Q: What does PBE give for the point defect Sc_Ta in Hf₂TaWC₃ (space group R3m, #160) (1 in every 4 substituted)?
A: The near-Fermi-level density of states (DOS, window half-width ≈ 0.4 eV) is 0.415 states/eV per atom.

Q: What does r2SCAN+rVV10 give for C15 LaRu2 (space group Fd-3m)?
A: The near-Fermi-level density of states (DOS, window half-width ≈ 0.4 eV) is 1.230 states/eV per atom.

Task: estimate the PBEsol result for TiNiSi₂ (space group Pmmm, #47) (biaxially strained by +1.5% in the (010) plane (tetragonal {110})).
Answer: near-Fermi-level density of states (DOS, window half-width ≈ 0.4 eV) 0.521 states/eV per atom

Q: What does PBEsol give for a neutral N vacancy (next to 1 Nb, 4 Ta and 1 Ti) in TiTa2Nb2N5 (space group I4/mmm) (50-atom cell)?
A: The near-Fermi-level density of states (DOS, window half-width ≈ 0.4 eV) is 0.401 states/eV per atom.